Calculated properties

1. amorphous InGaZnO4 of low density (4.75 g/cm³), O atom (bonded to 4 Zn; 3.82 Å from the defect) at interstitial H (charge -1; as a hydroxyl; nearest metals Zn at 2.4 Å, In at 2.5 Å, Zn at 2.5 Å, Zn at 2.9 Å and Ga at 3.1 Å): HSE06 on r2SCAN geometries (remark: such values missed their lab check; a learned potential made the glass; metals trap two of the electrons, and in HSE06 such forms are almost never as stable as charge +1) quadrupole coupling C_Q of ¹⁷O 1.68 MHz
2. amorphous In-Ga-Zn oxide (In:Ga:Zn = 1:2:1), O atom (bonded to 1 In, 1 Ga and 1 Zn; to 1 In, 2 Ga and 1 Zn without the defect; 2.72 Å from the defect) at an O vacancy (charge +2; the missing O was bonded to 1 In and 2 Ga; nearest metals Ga at 2.0 Å, In at 2.4 Å, Ga at 2.6 Å, Zn at 2.6 Å and In at 3.2 Å): LAK on r2SCAN geometries (remark: such values missed their lab check; a learned potential made the glass; includes a lasting rearrangement of the glass) quadrupole coupling C_Q of ¹⁷O 5.04 MHz
3. amorphous phase of In-Ga-Zn-O with 10:1:1 cation stoichiometry, O atom (bonded to 4 In; 2.68 Å from the defect) at an O vacancy holding two H (charge +2; as one H on metal and a hydroxyl; the missing O was bonded to 4 In; nearest metals In at 2.1 Å, In at 2.2 Å, In at 2.3 Å, In at 2.3 Å and In at 3.4 Å): LAK on r2SCAN geometries (remark: such values missed their lab check; a learned potential made the glass) quadrupole coupling C_Q of ¹⁷O -1.86 MHz
4. amorphous gallium zinc oxide with an atomic Ga:Zn ratio of 5:1, O atom (bonded to 2 Ga and 1 Zn; 3.96 Å from the defect) at interstitial H (charge -1; as a hydroxyl; nearest metals Zn at 2.4 Å, Ga at 2.4 Å, Ga at 2.9 Å, Ga at 3.1 Å and Ga at 3.6 Å): DFT-r2SCAN (remark: such values missed their lab check; a learned potential made the glass; metals trap two of the electrons, and in HSE06 such forms are almost never as stable as charge +1; includes a lasting rearrangement of the glass) quadrupole coupling C_Q of ¹⁷O 5.00 MHz, field-gradient asymmetry η 0.84
5. amorphous gallium zinc oxide with an atomic Ga:Zn ratio of 1:1, O atom (bonded to 1 Ga and 3 Zn; 3.28 Å from the defect) at an O vacancy (charge 0; the missing O was bonded to 1 Ga and 2 Zn; nearest metals Ga at 1.4 Å, Zn at 1.6 Å, Zn at 2.2 Å, Ga at 3.1 Å and Ga at 3.5 Å): LAK on r2SCAN geometries (remark: such values missed their lab check; a learned potential made the glass) quadrupole coupling C_Q of ¹⁷O -3.17 MHz
6. amorphous phase of In-Ga-Zn-O with 4:2:3 cation stoichiometry, O atom (bonded to 4 In; 2.34 Å from the defect) at an O vacancy holding one H (charge -1; as H on metal; the missing O was bonded to 2 In and 1 Zn; nearest metals In at 1.7 Å, In at 2.1 Å, Zn at 2.1 Å, In at 3.4 Å and In at 3.5 Å): DFT-r2SCAN (remark: such values missed their lab check; a learned potential made the glass; metals trap two of the electrons, and in HSE06 such forms are almost never as stable as charge +1) quadrupole coupling C_Q of ¹⁷O -1.64 MHz, field-gradient asymmetry η 0.81
7. am-In2O3, O atom (bonded to 4 In at 2.13 to 2.37 Å), pristine structure from quench run 2: LAK on r2SCAN geometries (remark: such values missed their lab check; a learned potential made the glass) quadrupole coupling C_Q of ¹⁷O 1.03 MHz
8. amorphous In-Ga oxide (In:Ga = 3:1), O atom (bonded to 4 In at 2.12 to 2.44 Å), defect-free, quenched sample 4: HSE06 on r2SCAN geometries (remark: such values missed their lab check; a learned potential made the glass) quadrupole coupling C_Q of ¹⁷O -2.04 MHz
9. amorphous In-Ga-Zn oxide (In:Ga:Zn = 3:1:2), O atom (bonded to 1 In and 3 Zn at 1.96 to 2.07 Å), defect-free, quenched sample 5: LAK on r2SCAN geometries (remark: such values missed their lab check; a learned potential made the glass) quadrupole coupling C_Q of ¹⁷O -2.87 MHz
10. amorphous phase of In-Ga-Zn-O with 2:3:1 cation stoichiometry, O atom (bonded to 3 Ga; 2.74 Å from the defect) at an O vacancy holding one H (charge -1; as H on metal; the missing O was bonded to 1 In and 2 Ga; nearest metals Ga at 1.6 Å, Ga at 2.2 Å, In at 2.5 Å, Ga at 2.7 Å and Ga at 3.5 Å): HSE06 on r2SCAN geometries (remark: such values missed their lab check; a learned potential made the glass; it may ionize in a larger cell; metals trap two of the electrons, and in HSE06 such forms are almost never as stable as charge +1) quadrupole coupling C_Q of ¹⁷O 5.22 MHz
11. amorphous phase of In-Ga-Zn-O with 5:1:3 cation stoichiometry, O atom (bonded to 2 In, 1 Ga and 1 Zn; 2.48 Å from the defect) at interstitial H (charge -1; as H on metal; nearest metals In at 1.8 Å, Zn at 1.9 Å, In at 2.7 Å, Zn at 2.8 Å and Zn at 3.6 Å): DFT-r2SCAN (remark: such values missed their lab check; a learned potential made the glass; usually not the lowest form at this charge) quadrupole coupling C_Q of ¹⁷O -2.83 MHz, field-gradient asymmetry η 0.54
12. amorphous In-Ga-Zn oxide (In:Ga:Zn = 1:3:2), O atom (bonded to 1 Ga and 2 Zn; 2.65 Å from the defect) at an O vacancy holding one H (charge -1; as H on metal; the missing O was bonded to 1 In and 3 Ga; nearest metals Ga at 1.8 Å, Ga at 2.2 Å, In at 2.2 Å, Ga at 2.4 Å and Ga at 3.0 Å): LAK on r2SCAN geometries (remark: such values missed their lab check; a learned potential made the glass; metals trap two of the electrons, and in HSE06 such forms are almost never as stable as charge +1; includes a lasting rearrangement of the glass) quadrupole coupling C_Q of ¹⁷O -2.87 MHz
13. amorphous In-Ga-Zn oxide (In:Ga:Zn = 2:1:1), O atom (bonded to 3 In and 1 Ga; 3.06 Å from the defect) at interstitial H (charge -1; as H on metal; nearest metals In at 1.7 Å, In at 2.1 Å, Zn at 2.5 Å, In at 3.2 Å and In at 3.4 Å): LAK on r2SCAN geometries (remark: such values missed their lab check; a learned potential made the glass; usually not the lowest form at this charge; includes a lasting rearrangement of the glass) quadrupole coupling C_Q of ¹⁷O 3.00 MHz